According to r2SCAN, MgZrNi₂ [P4/mmm, tetragonal] has a resistivity times mean free path along worst axis of 9.67 ×10⁻¹⁶ Ω m².
At the r2SCAN level, Y₂Pd₆Ge [P3̄m1, trigonal] shows a resistivity times mean free path along worst axis of 31.8 ×10⁻¹⁶ Ω m².
At the r2SCAN level, Zn₂Ga₃Sn [Cmcm, orthorhombic] shows a resistivity times mean free path along worst axis of 10.8 ×10⁻¹⁶ Ω m².
According to r2SCAN, Li₄AuTl₃ [P4/mmm, tetragonal] has a resistivity times mean free path along worst axis of 12.3 ×10⁻¹⁶ Ω m².
According to r2SCAN, LaIr [Pnma, orthorhombic] has a resistivity times mean free path along worst axis of 60.8 ×10⁻¹⁶ Ω m².
At the r2SCAN level, HfCo2RuB [P4/mmm] shows a resistivity times mean free path along worst axis of 30.9 ×10⁻¹⁶ Ω m².
At the r2SCAN level, MgPd7Si2 [I4/mmm] shows a resistivity times mean free path along worst axis of 20.3 ×10⁻¹⁶ Ω m².
According to r2SCAN, CaMg2In4 [I4/mmm] has a resistivity times mean free path along worst axis of 13.0 ×10⁻¹⁶ Ω m².
According to r2SCAN, La₃MgCo₈ [P3m1, trigonal] has a resistivity times mean free path along worst axis of 103 ×10⁻¹⁶ Ω m².
According to r2SCAN, Ca₂Co₃Rh₂B₄ [Fmmm, orthorhombic] has a resistivity times mean free path along worst axis of 24.6 ×10⁻¹⁶ Ω m².
According to r2SCAN, Sr3Cu2Sn7 [Cmmm] has a resistivity times mean free path along worst axis of 44.2 ×10⁻¹⁶ Ω m².
According to r2SCAN, La₃Y₃Au₄ [Amm2, orthorhombic] has a resistivity times mean free path along worst axis of 41.9 ×10⁻¹⁶ Ω m² and a spin polarisation of current of -6 %.
At the r2SCAN level, SrPdAu [Imma, orthorhombic] shows a resistivity times mean free path along worst axis of 27.7 ×10⁻¹⁶ Ω m².
According to r2SCAN, Y₂Hf₄In₃N₃ [C2/c, monoclinic] has a resistivity times mean free path along worst axis of 73.8 ×10⁻¹⁶ Ω m².
According to r2SCAN, Ag₂Au₄In₃ [C2/m, monoclinic] has a resistivity times mean free path along worst axis of 15.7 ×10⁻¹⁶ Ω m².
At the r2SCAN level, YPd4Sn [Pbam] shows a resistivity times mean free path along worst axis of 23.5 ×10⁻¹⁶ Ω m².
According to r2SCAN, Mg₃ZrCo₈ [P3m1, trigonal] has a resistivity times mean free path along worst axis of 15.3 ×10⁻¹⁶ Ω m² and a spin polarisation of current of 39 %.
At the r2SCAN level, BaMg [Imma, orthorhombic] shows a resistivity times mean free path along worst axis of 21.6 ×10⁻¹⁶ Ω m².
According to r2SCAN, BaAu₄In₂Ga [R3̄m, rhombohedral] has a resistivity times mean free path along worst axis of 60.1 ×10⁻¹⁶ Ω m².
According to r2SCAN, Au6GeBi2 [P-3m1] has a resistivity times mean free path along worst axis of 15.0 ×10⁻¹⁶ Ω m².
According to r2SCAN, Y₆Ru₂Bi [Immm, orthorhombic] has a resistivity times mean free path along worst axis of 50.1 ×10⁻¹⁶ Ω m² and a spin polarisation of current of -8 %.
According to r2SCAN, Ag₃(O₂)F₂ [C2/m, monoclinic] has a resistivity times mean free path along worst axis of 153 ×10⁻¹⁶ Ω m² and a spin polarisation of current of -96 %.
According to r2SCAN+rVV10, SrCaAgTe₃ [Cmcm, orthorhombic] has a resistivity times mean free path along worst axis of 53.9 ×10⁻¹⁶ Ω m².
At the r2SCAN+rVV10 level, La₆SbAs₃Se₂ [C2/m, monoclinic] shows a resistivity times mean free path along worst axis of 34.0 ×10⁻¹⁶ Ω m².